Simulation summary

With rVV10, we obtain for a neutral barium vacancy defect (Vac_Ba) in BaSeS (Cmcm) (30-atom cell, from the pure elements) a defect formation enthalpy ΔHf of 5.35 eV.